DFT results

Compound & Method & Normal stiffness [GPa/nm] & Shear stiffness K$_s$ [GPa/nm] & Interlayer distance between facing atomic planes [Å] \\
\hline
TaCoTe$_4$ homobilayer & r²SCAN+rVV10 & 55.2 & 19.4 & 2.886 \\